| crystal | case | method | remark | ⁷¹Ga NMR quadrupolar coupling parameter C_Q [MHz] |
|---|---|---|---|---|
| amorphous Ga-Zn-O with Ga:Zn = 1:1 | Ga atom (bonded to 4 O; 4.00 Å from the defect) at an O vacancy with one H 2.4 Å away (charge -1; as H on metal; the missing O was bonded to 1 Ga and 2 Zn; the metals nearest to the vacant site are Ga at 1.4 Å, Zn at 1.6 Å, Zn at 1.7 Å, Ga at 3.3 Å and Ga at 3.4 Å) | HSE06 on r²SCAN geometries | such values missed their lab check; a learned potential made the glass; metals trap two of the electrons | -13.4 |
| amorphous In-Ga-O with In:Ga = 1:5 | Ga atom (bonded to 4 O; 3.63 Å from the defect) at an O vacancy (charge 0; the missing O was bonded to 1 In and 2 Ga; nearest metals Ga at 1.3 Å, Ga at 1.8 Å, In at 2.4 Å, Ga at 3.3 Å and Ga at 3.6 Å) | LAK on r²SCAN geometries | such values missed their lab check; a learned potential made the glass | 10.9 |